Q: What does B2GP-PLYP-D3(BJ)//ωB97X-D3(BJ) give for the gas-phase dissociative electron attachment e⁻ + Si(OMe)3(Me-amd) → Si(OMe)2(Me-amd) + OCH3⁻ (Me-amd: N,N'-dimethylacetamidinato) (remark: not checked against measurements)?
A: The thermochemical threshold energy at 0 K is 3.25 eV.

Q: What does r2SCAN+rVV10 on rev-vdW-DF2 geometries give for an ordered monolayer of the carboxylic acid C8H8O2 (R-COOH → RCOO* + ½ H2, R = benzyl) on bare Rh(111) surface (remark: not checked against measurements; a small difference, which magnifies errors)?
A: The reaction energy per added molecule (on going from 3.22 to 4.02 per nm², negative if favourable) is -1.7 eV and the reaction energy per added molecule (on going from 4.02 to 4.60 per nm², negative if favourable) is 0.1 eV.

Task: estimate the HISS result for the nitrogen–vacancy complex (N_O–V_O) in β-Ga2O3 [C2/m] (4-fold Ga-coordinated O site (mean distance 2.01 Å) and 3-fold Ga-coordinated O site (mean distance 1.87 Å), total magnetic moment 1 μB for q = +2 and 0 μB for q = +1, metastable configuration for q = +1) (remark: the host also self-traps holes; such values missed their lab check).
Answer: emission width at 0 K (hole capture at charge +1) 0.56 eV

Task: estimate the binary-encounter-Bethe (BEB) theory on Hartree-Fock orbitals with an ωB97M-V threshold result for gaseous Hf(OMe)3(OSiMe3) (name: trimethoxo(trimethylsiloxo)hafnium) (remark: not checked against measurements).
Answer: total electron-impact ionization cross section at 70 eV 29.4 Å², total electron-impact ionization cross section at 100 eV 29.1 Å², total electron-impact ionization cross section at 200 eV 23.8 Å², total electron-impact ionization cross section at 500 eV 14.2 Å² and total electron-impact ionization cross section at 1000 eV 8.69 Å²

Q: What does r2SCAN+rVV10 on rev-vdW-DF2 geometries give for an ordered monolayer of the phosphonic acid C11H25O4P (R-PO(OH)2 → RPO3H* + ½ H2, R = 11-hydroxyundecyl) on bare Ni(111) surface (remark: this kind of calculation missed its lab check)?
A: The packing density with the lowest energy per molecule (out of 3.21, 3.85 and 4.81) is 3.85 molecules/nm².

Task: estimate the r2SCAN+rVV10 result for the reaction F* + H* → HF (ligand's removal by adsorbed hydrogen; following HF → F* + H*) on bare Pt(111) (1.07 nm² cell) (remark: its electronic state is in doubt).
Answer: H-F distance at the transition state (a bond that the reaction forms) 1.44 Å, H-Pt distance at the transition state (a bond that the reaction breaks, shortest of 3) 1.65 Å, H-Pt distance at the transition state (a bond that the reaction breaks, longest of 3) 3.67 Å, F-Pt distance at the transition state (a bond that the reaction breaks) 2.08 Å and lower bound on the transition state's imaginary frequency 585 cm-1

Q: What does r²SCAN give for chromium diffusing by the vacancy mechanism in Ti2CN [I41/amd] (ordered-alloy cell, substitutional defect at Ti as a complex with a Ti monovacancy) (remark: not checked against measurements)?
A: The solute-vacancy binding energy (positive if they attract) is 0.14 eV.

Q: What does HSE06 on r2SCAN geometries give for a Ga atom (bonded to 4 O; 3.90 Å from the defect) at interstitial H (charge +1; as a hydroxyl; nearest metals Ga at 2.5 Å, Ga at 2.6 Å, Ga at 2.8 Å, Ga at 2.9 Å and In at 3.1 Å) in amorphous In-Ga oxide (In:Ga = 1:2) (remark: such values missed their lab check; a learned potential made the glass; includes a lasting rearrangement of the glass)?
A: The quadrupole coupling C_Q of ⁷¹Ga is 19.6 MHz.

Task: estimate the r2SCAN+rVV10 result for the reaction Si-H + H2 → Si-H + H2 of one molecule with one Si-H bond in Si-rich a-SiN:H with 13 at.% H (Si52N56H16 model) (at one 1.49 Å bond picked for a low transition state, with the attacked Si bonded to 1 H, 2 N and 1 Si, and the leaving H to 1 Si) (remark: the glass is a bond-switching model).
Answer: zero-point correction to the energy of the molecule beside the bond before it reacts (relative to the free gas and the empty glass) 0.05 eV

Q: What does ωB97M-V without VV10//ωB97X-D3(BJ) give for gaseous Co(vtms)(CO)(NO) (name: carbonyl(nitrosyl)(vinyltrimethylsilane)cobalt) (remark: not checked against measurements; spin-contaminated)?
A: The mean static electronic polarizability is 22.1 Å³.

Task: estimate the PBEsol + non-self-consistent spin-orbit coupling on rescaled r2SCAN geometries result for a freestanding NW (wire axis ∥ [001], D = 0.84 nm) of RhSi (rhodium silicide) [Pnma] (26 atoms/cell, cell formula Rh13Si13) (remark: partly reconstructed from the ideal cut).
Answer: density of states at the Fermi level 0.739 states/(eV atom)

Q: What does RPBE on rescaled r2SCAN geometries give for a free-standing (112) slab, 1.09 nm thick, of NbP (niobium phosphide) [I41md] (thickness: 10 atomic layers, termination: asymmetric (Nb on top), adsorbate: H (ordered, top side only), coverage: 3.4 atoms/nm²) (remark: not checked against measurements)?
A: The adsorption energy per H atom (against ½ H2, negative if bound, without zero-point energy) is -0.71 eV.

Q: What does PBEsol ΔSCF on r2SCAN+rVV10 geometries give for a C atom (in CH3O; bonded to 3 H and O) of the adsorbed product of the step OH* + MeOH → OMe* + H2O on hydroxyl-terminated wurtzite ZnO(0001) with bridging OH at a surface density of 5.6 nm⁻² (0.92 nm⁻² coverage) (remark: the slab has an unscreened polarization field; the slab's own field lowers the top's lines by roughly 0.2 eV against the substrate's; the product may have lower forms)?
A: The core-level C 1s binding energy (from the vacuum level of the adsorbate-free surface, calibrated to one measured line) is 289.72 eV.

Task: estimate the rev-vdW-DF2 result for the band of the antisymmetric Mo-Cl stretch of Cl bonded to Mo (the lower in wavenumber of 2 such; one mode per cell) at the reacting site before the step O-MoCl4* + AlMe3 → O-MoMeCl3* + AlMe2Cl (earlier: MoCl5 binds at O-H and loses Cl as HCl) on hydroxylated α-cristobalite SiO2(101) (single silanols, 4.9 OH/nm²) (computational cell 1.6 nm² in area).
Answer: mean length of the stretching bonds 2.298 Å

Task: estimate the r2SCAN+rVV10 result for the band of the rock of NH2 bonded to Ga (4 modes per cell) at the reacting site before the step N-H* + HfCl4 → N-HfCl3* + HCl on (NH2 + H)/GaN(10-10) at full coverage (one NH2 atop each surface Ga, one H atop each surface N) (computational cell 1.0 nm² in area).
Answer: harmonic wavenumber of the band's lowest mode 846 cm-1 and harmonic wavenumber of the band's highest mode 857 cm-1

Task: estimate the r2SCAN-D4/SMD//B3LYP-D4 result for the aqueous cleavage of the B-O bond of B(OH)2-OPO(OH)2 (a cluster model of borophosphosilicate glass) by water (helped by H3PO4) (3 additional explicit H₂O, etchant at 1 mol L⁻¹, associative reaction path) (remark: this method missed its lab check).
Answer: Gibbs energy of the reactant complex relative to the separated reactants (25 °C) -22.1 kJ/mol

Q: What does transition-state theory on HSE06-D3(BJ)//r2SCAN+rVV10 give for the etch step (*Ge)3Ge(CH3) + H2O(g) → (*Ge)2Ge(CH3)(OH) + *GeH (H2O breaking the Ge-Ge back bond) on Ge(111), with one H on each top Ge atom (1.25 nm² cell) (remark: r2SCAN+rVV10 missed its lab check on barriers)?
A: The log10 of the rate of crossing the barrier in s⁻¹ (from the gas at 1 Torr, per free site, 25 °C) is -33.6, the log10 of the rate of crossing the barrier in s⁻¹ (from the gas at 1 Torr, per free site, 250 °C) is -18.5, the log10 of the rate of crossing the barrier in s⁻¹ (from the gas at 1 Torr, per free site, 600 °C) is -10.3 and the log10 of the rate constant of crossing the barrier in s⁻¹ (from the adsorbed state, 25 °C) is -27.8.

Task: estimate the transition-state theory on RPBE with r2SCAN+rVV10's prefactor result for Ti_1 on Nb(100) (remark: the same calculation in r2SCAN+rVV10 missed its lab check on barriers; functionals disagree on its spin).
Answer: rate per path of hopping in the easiest direction (25 °C) 9900 s⁻¹, rate per path of hopping in the easiest direction (100 °C) 550000 s⁻¹, rate per path of hopping in the easiest direction (250 °C) 5.3e+07 s⁻¹ and rate per path of hopping in the easiest direction (400 °C) 6.7e+08 s⁻¹

Q: What does PBEsol on rescaled r2SCAN geometries give for decohesion between adjacent (111) planes in TiC (titanium carbide) [Fm-3m] (cleavage between adjacent C and Ti planes spaced 1.25 Å apart) (remark: not checked against measurements; the clean faces are a reconstruction, which may need heat to form; may be of another magnetic state)?
A: The relaxed work of separation (both faces together, in the 1×1 cell) is 10.81 J/m².

Task: estimate the GGA-PBEsol result for perovskite SrTiO3 with 1 Na for Sr and 1 Ta for Ti in 8 formula units (one quasi-random cell, stress-free, space group Cm, pseudocubic axes a ≤ b ≤ c) (remark: not checked against measurements; omits the quantum motion that keeps real SrTiO3 non-polar; includes local shifts around the defects).
Answer: mean polar displacement of Ti along a 0.060 Å, mean polar displacement of Ti along b 0.063 Å and mean polar displacement of Ti along c 0.063 Å

Q: What does r²SCAN give for an O atom (bonded to 3 In; to 4 In without the defect; 2.58 Å from the defect) at an O vacancy holding one H (charge +1; as H on metal; the missing O was bonded to 2 In and 1 Zn; nearest metals Zn at 1.9 Å, In at 2.2 Å, In at 2.6 Å, Zn at 2.7 Å and In at 3.3 Å) in amorphous In-Zn-O with In:Zn = 5:1 (remark: such values missed their lab check; a learned potential made the glass; includes a lasting rearrangement of the glass)?
A: The quadrupole coupling C_Q of ¹⁷O is 5.43 MHz and the field-gradient asymmetry η is 0.19.

Task: estimate the r²SCAN result for a single H trapped at an O vacancy in amorphous In–Sn–O with an In:Sn cation ratio of 1:1 (one H–In bond (1.84 Å) and one H–Sn bond (1.96 Å), first O neighbour of H at 2.49 Å, defect in the -1 charge state) (remark: a learned potential made the glass; this method's wavenumbers just missed their lab check).
Answer: highest harmonic wavenumber of H 1461 cm-1 and Bader charge of H -0.46 e

Q: What does r2SCAN+rVV10//rev-vdW-DF2 give for the reaction SiIN(CH3)2* → N(CH3)2* + SiI* on Si-terminated Mo5Si3(110) (remark: not checked against measurements)?
A: The reaction energy (each species adsorbed separately) is -0.41 eV.

Q: What does HSE give for the calcium–copper complex (Ca_Al–Cu_i) in α-Al2O3 [R-3c] (charge +1, spin 1/2, about C1 symmetry, nucleus: O with 4 Al at 1.88 to 2.09 Å and 1 Cu at 2.02 Å, 2.02 Å from the atom with the most spin)?
A: The principal ¹⁷O hyperfine value (smallest in size) is -5.82 MHz, the principal ¹⁷O hyperfine value (middle in size) is -5.94 MHz, the principal ¹⁷O hyperfine value (largest in size) is -25.7 MHz and the core-polarization part of the isotropic ¹⁷O hyperfine coupling is 4.58 MHz.

Q: What does r2SCAN+rVV10 give for the reaction Si-N + HBr → Si-Br + H-N of one molecule with one Si-N bond in amorphous SiOCN with 11 at.% H (Si40O40N18C10H14 model) (bond length 1.75 Å, site chosen for a low transition state and low product, attacked atom Si (2 O, 2 N), leaving atom N (3 Si, at 125° and 126° to the bond)) (remark: this method missed its lab check on reaction energies; the glass is a bond-switching model)?
A: The free energy of reaction (each gas at 1 bar, 25 °C) is -0.37 eV, the free energy of reaction (each gas at 1 bar, 400 °C) is 0.21 eV and the free energy of reaction (each gas at 1 bar, 900 °C) is 0.96 eV.

Q: What does PBEsol on r2SCAN geometries give for dissolved Mn in TiSi2 [Cmcm] (rich limits set by the pure elements or spontaneous vacancies, ignoring other compounds) (remark: not checked against measurements)?
A: The equilibrium activation energy of diffusion as an interstitial, from its most stable site (Ti-rich) is 4.76 eV and the equilibrium activation energy of diffusion as an interstitial, from its most stable site (Si-rich) is 4.55 eV.

Task: estimate the r2SCAN + Kubo-Greenwood on PBEsol geometries result for a random distribution of interstitial fluorine in Ta [Im-3m] (mean over directions with stationary atoms, 12.0 defects for every 100 sites of the host lattice) (remark: not checked against measurements; not fully relaxed).
Answer: residual resistivity 77.2 μΩ cm and residual resistivity per defect concentration 6.4 μΩ cm per % of sites

Q: What does DD-PBE0 on HSE06 geometries give for N on O's site next to Zn on Sn's site in rutile SnO2 [P42/mnm] (charge +2, spin 1/2, about C1 symmetry, nucleus: Sn with 6 O at 2.03 to 2.30 Å, 3.34 Å from the atom with the most spin)?
A: The net spin on the atom (in its Voronoi cell) is 0.002 electrons.

Q: What does ωB97X-D3(BJ) give for the transition state for gas-phase ligand exchange between Ti(CH3)Br3 and Al(CH3)3 to give Ti(CH3)2Br2 and Al(CH3)2Br (reaction step 1 of 2 on the singlet potential energy surface)?
A: The Ti-Br distance (bond that the reaction breaks) is 2.40 Å, the Ti-Br Mayer bond order (bond that the reaction breaks) is 0.93, the Al-C distance (bond that the reaction breaks) is 1.98 Å, the Al-C Mayer bond order (bond that the reaction breaks) is 0.98, the Ti-C distance (bond that the reaction forms) is 3.17 Å and the Ti-C Mayer bond order (bond that the reaction forms) is 0.10.

Task: estimate the GGA-PBEsol result for polar orthorhombic (Pca21) HfO2 with Ce on 12.5% of the cation sites (clamped to the polar phase's (111) plane at 0% biaxial strain, in its own lowest orientation, one quasi-random Hf28Ce4O64 cell) (remark: not checked against measurements).
Answer: shortest edge of the pseudocubic cell 5.076 Å, middle edge of the pseudocubic cell 5.108 Å and longest edge of the pseudocubic cell 5.262 Å

Q: What does LAK on r2SCAN geometries give for a Zn atom (bonded to 4 O; 3.22 Å from the defect) at an O vacancy holding one H (charge -1; as H on metal; the missing O was bonded to 1 Ga and 2 Zn; nearest metals Ga at 1.6 Å, Zn at 1.7 Å, Zn at 2.3 Å, Zn at 3.1 Å and Zn at 3.2 Å) in amorphous In-Ga-Zn oxide (In:Ga:Zn = 1:1:4) (remark: such values missed their lab check; a learned potential made the glass; metals trap two of the electrons, and in HSE06 such forms are almost never as stable as charge +1; the sign means little, as η is near 1)?
A: The quadrupole coupling C_Q of ⁶⁷Zn is 15.6 MHz.

Q: What does ωB97M-V/SMD//B3LYP-D4 give for H3PO4-mediated Si–N bond breaking with H3O⁺ participation in the Si(NH2)F2-NHSiH3 cluster model of SiN_x in aqueous media (microsolvated by 3 additional H2O, c(preassociated etchant) = 1 mol/L, associative path) (remark: this method missed its lab check)?
A: The electronic energy of the fourth transition state relative to the separated reactants (H transfer) is -171.2 kJ/mol, the electronic energy of the fourth intermediate relative to the separated reactants (adduct) is -171.1 kJ/mol, the electronic energy of the fifth transition state relative to the separated reactants (Si-N breaks) is -107.7 kJ/mol and the electronic energy of the product complex relative to the separated reactants is -171.7 kJ/mol.